Simulation summary

formula	system	method	remark	result
bare (100)-oriented copper surface	ordered monolayer of the thiol C12H10S (R-SH → RS* + ½ H2, R = biphenyl-4-yl)	r2SCAN+rVV10 on rev-vdW-DF2 geometries	this kind of calculation missed its lab check; without the metal adatoms that real thiolates bind	coverage Γ of lowest E per molecule (tested at 3.94, 4.51 and 5.26) 4.51 molecules/nm²
pristine (-111) facet of monoclinic-phase HfO$_{2}$	ordered monolayer of the thiol C12H10S (R-SH → RS* + H*, R = biphenyl-4-yl, H* on a surface anion)	r2SCAN+rVV10 on rev-vdW-DF2 geometries	this kind of calculation missed its lab check; at one density or more, protons moved, so the layer isn't quite the equation's product	molecular surface concentration (2.29 or 4.58, whichever has the lower energy per molecule) 2.29 molecules/nm²
bare (0001)-oriented ruthenium surface	ordered monolayer of the thiol C6H6S (R-SH → RS* + ½ H2, R = phenyl)	r2SCAN+rVV10 on rev-vdW-DF2 geometries	this kind of calculation missed its lab check	coverage Γ of lowest E per molecule (tested at 3.17, 3.97 and 4.54) 3.17 molecules/nm²
bare Co(0001)	ordered monolayer of the phosphonic acid C8H19O3P (R-PO(OH)2 → RPO3* + H2, R = octyl)	BEEF-vdW on rev-vdW-DF2 geometries	this kind of calculation missed its lab check	coverage Γ of lowest E per molecule (tested at 3.17, 3.81 and 4.76) 4.76 molecules/nm²